Simulation summary

Formula	Symmetry	System	Functional	Remark	Result
an O vacancy near the interface of monoclinic ZrO2(001) on amorphous SiO2	-	1.9 Å into the amorphous SiO2 from interface 2, at a site bonded to 2 Si	HSE06	one site in one model	net spin moment (charge state 0) 0.00 μB; shortest distance across the vacancy, Si-Si (charge state 0) 2.40 Å
Ni(CH2CHCH2)(CH2CHCH)–H bond-breaking step Ni(CH2CHCH2)2* → Ni(CH2CHCH2)(CH2CHCH)* + H* on Si-terminated NiSi2(111) with 5.2 CH3 nm⁻² preadsorbed	-	supercell area of 1.15 nm²	harmonic transition-state theory on rev-vdW-DF2	this method missed its lab check on clean surfaces' barriers; may be too fast, as any rise to the separated fragments isn't counted	log10 of the forward rate constant in s⁻¹ (200 °C) 0.0; log10 of the forward rate constant in s⁻¹ (300 °C) 2.3; log10 of the forward rate constant in s⁻¹ (400 °C) 3.8; log10 of the reaction probability per collision from the gas (300 °C, if the layer doesn't block it) -3.2
magnesium monoxide	Fm-3m, cubic	Nb-for-Mg substitution, total magnetization (μB): 1 for q = +2, 2 for q = +1	DD-r2SCAN	the carrier changes its orbital on the way; such barriers missed their lab check, and real ones can be far lower	Marcus capture barrier (electron capture at charge +2) 1.35 eV; Marcus capture barrier (hole capture at charge +1) 1.89 eV
(Ga, V)-codoped t-ZrO2 (P42/nmc) with dopants on 9.38% and 9.38% of cation sites, respectively	-	no applied stress, one SQS realization with cell contents Zr26Ga3V3O64	r2SCAN+rVV10	the tetragonal cell is distorted, and is tetragonal only on average	effective coordination number of O 2.8; mean bond length of O 2.049 Å
niobium disilicide	P6_222, hexagonal	free-standing (0001) slab, 1.32 nm thick,, 6-layer slab at 300 K, current in the [10-10] direction	PBEsol on rescaled r2SCAN geometries	not checked against measurements	ballistic conductance per width 7.36 G₀/nm; ballistic conductance per cross-sectional area 0.435 ×10¹⁵ S/m²; ratio to the bulk's ballistic conductance per area 1.25; ratio to the bulk's conductivity (at the same constant relaxation time) 0.881
conversion of surface-bound Ir(N,N′-dimethylacetamidinato)(CO)2 into Ir(CH3NC(CH3)NCH2)(CO)2* and an adsorbed H atom on a (111) iridium surface with a coadsorbed C2H5 layer of 5.0 per nm²	-	1.61 nm² cell, Me-amd: N,N'-dimethylacetamidinate	rev-vdW-DF2	-	C-H distance in the transition state (breaking bond) 2.02 Å; magnitude of the transition state's imaginary frequency (rigid slab) 99 cm-1; net Bader charge on the adsorbate in the transition state 0.16 e; zero-point correction to the forward barrier -0.16 eV
CoCp2 adsorbed on bare Cu(100)	-	adsorbed as the whole molecule, 0.99 per square nanometre	vdW-DF2	the same calculation in r2SCAN+rVV10 missed its lab check	adsorption energy (negative if bound) -0.73 eV
amorphous multicomponent oxide with In, Ga and Zn cations in a mole ratio of 5:1:3	-	nearest metal to an H on metal at interstitial H (charge -1)	HSE06 ΔSCF on r2SCAN geometries	not checked against measurements; a learned potential made the glass; without the cell's charged background, about 0.2 eV higher per unit of positive charge; some sites include a lasting rearrangement of the glass; most sites probably have a lower form	core-level In 3d binding-energy shift (relative to its element's mean in the defect-free film, mean over 13 sites where that is In) -0.24 eV; core-level In 3d binding-energy shift (relative to its element's mean in the defect-free film, lowest of 13 sites where that is In) -0.53 eV; core-level In 3d binding-energy shift (relative to its element's mean in the defect-free film, highest of 13 sites where that is In) 0.08 eV; core-level In 3d binding-energy shift (relative to its element's mean in the defect-free film, mean over the 3 sites where it's bonded to 4 O and 1 H) -0.31 eV; core-level In 3d binding-energy shift (relative to its element's mean in the defect-free film, mean over the 8 sites where it's bonded to 5 O and 1 H) -0.19 eV; core-level Zn 2p binding-energy shift (relative to its element's mean in the defect-free film, mean over 11 sites where that is Zn) -0.07 eV
wurtzite aluminium nitride	-	pair made of a Ca-for-Al substitution and interstitial H, charge -1, spin 1/2, about Cs symmetry, nucleus: Al with 4 N at 1.82 to 1.91 Å, 3.91 Å from the atom with the most spin, mean of 2 alike	DD-PBE0 on HSE06 geometries	this charge is never the stable one	quadrupole coupling eQVzz/h of ²⁷Al -4.21 MHz; net spin on the atom (in its Voronoi cell) 0.015 electrons
SiO2/GaN(1-100)	-	O atom (bonded to 1 H at 0.97 Å, 1 Si at 1.71 Å and 1 Ga at 2.00 Å; 1.7 Å from the defect's centre; 0.9 Å into the amorphous SiO2 from the interface) at a Ga dangling bond (backed by three N) with added H (charge +2; 0.3 Å into the amorphous SiO2 from the interface) in a stack	HSE06 ΔSCF	atoms' shifts narrowly missed their lab check; one small model of the interface; the passivant doesn't stay bonded at the defect; a bond of the stack has broken; the defect has rebonded away from its first site	core-level O 1s binding-energy shift (relative to the mean line inside the amorphous SiO2 without the defect) 3.17 eV
outward diffusion of H at the Si-terminated hexagonal MoSi2(10-11) surface	-	the most weakly bound atom of an adsorbed layer of 9.8 H atoms/nm² (7 per cell), with the others left on the surface, from its most stable site 2.15 to 4.3 Å deep to that up to 2.15 Å deep, no tunneling	r2SCAN+rVV10 + harmonic transition-state theory on rescaled rev-vdW-DF2 geometries and vibrations	not checked against measurements	log10 of the rate constant in s⁻¹ (200 °C) 8.8; log10 of the rate constant in s⁻¹ (300 °C) 9.6; log10 of the rate constant in s⁻¹ (400 °C) 10.2
reaction Mo((CH3)3CN)2Cl2(g) + SiH4(g) → Mo(s) + 2 CH3C(CH2)CH3(g) + SiCl2(g) + 3 H2(g) + N2(g)	-	-	r2SCAN+rVV10//rev-vdW-DF2	this method missed its lab check, putting depositions too far uphill	electronic reaction energy 3.26 eV; reaction free energy with each gas at 1 bar (200 °C) -0.68 eV; reaction free energy with each gas at 1 bar (300 °C) -1.40 eV; reaction free energy with each gas at 1 bar (400 °C) -2.11 eV
bare CoSi2(111), ending in a Si-Co-Si trilayer	-	ordered monolayer of the thiol C4H10S (R-SH → RS* + ½ H2, R = butyl), Γ = 3.28 molecules nm⁻², 2/cell	BEEF-vdW on rev-vdW-DF2 geometries	not checked against measurements	reaction energy per molecule (from the uncoated surface and the gas, negative if favourable) -1.35 eV; work function of the uncoated surface 5.37 eV
a single Sb adatom on TiN(111), with a full layer of O in the places of the next N	-	unreacted with the surface	RPBE	the same calculation in r2SCAN+rVV10 missed its lab check; an idealized termination	binding energy against the free atom (positive if bound) 0.23 eV
hexagonal lanthanum sesquioxide	P-3m1, trigonal	pair made of a F-for-O substitution and a Ge-for-La substitution, charge +1, spin 1/2, on the O site with 6 La at a mean 2.73 Å, about Cs symmetry, nucleus: La with 7 O at 2.34 to 2.69 Å, 3.47 Å from the atom with the most spin, mean of 2 alike	PBEsol on HSE06 geometries	this charge is never the stable one	net spin on the atom (in its Voronoi cell) 0.008 electrons
the intermediate in the aqueous cleavage of the Si-O bond of Si(OH)2F-OSi(OH)3 (a cluster model of SiO2) by F⁻	-	no further explicit waters, etchant at 1 mol/L, associative path; at this point: adduct	B3LYP-D4/C-PCM	-	Si-O distance (bond to the leaving group) 1.669 Å